First-principles data

| Formula | Symmetry | Functional | Remark | Highest phonon wavenumber at q = 0 (without LO–TO splitting) [cm^-1] |
|---|---|---|---|---|
| SnAlSe3 | No. 162 | LDA | without LO-TO splitting | 324 |